DFT results

hybrid DFT (HSE06) run on orthorhombic ordered Sr0.5Ca1.5Ge in Pmc21, (0 1 0) surface plane, 9.0 Å thick finished: nearest-neighbor distance averaged over all atoms = 2.993 angstrom, extent of the slab's atomic coordinates along the surface normal = 7.705 angstrom, closest atom–atom distance = 2.935 angstrom
DFT (r2SCAN) run on Ir2Si in Pnma, (010) surface, 8.0 Å film finished: nearest-neighbor distance averaged over all atoms = 2.403 angstrom, extent of the slab's atomic coordinates along the surface normal = 6.024 angstrom, closest atom–atom distance = 2.360 angstrom
DFT-PBEsol run on orthorhombic Np1 Pt1 in Cmcm, (0 1 0) surface plane, 10.3 Å thick finished: nearest-neighbor distance averaged over all atoms = 2.854 angstrom, extent of the slab's atomic coordinates along the surface normal = 7.967 angstrom, closest atom–atom distance = 2.808 angstrom
DFT-PBEsol run on monoclinic Cr1 Te4 Ti2 in C2/m, (1 1 0) surface plane, 10.8 Å thick finished: nearest-neighbor distance averaged over all atoms = 2.660 angstrom, extent of the slab's atomic coordinates along the surface normal = 10.11 angstrom, closest atom–atom distance = 2.581 angstrom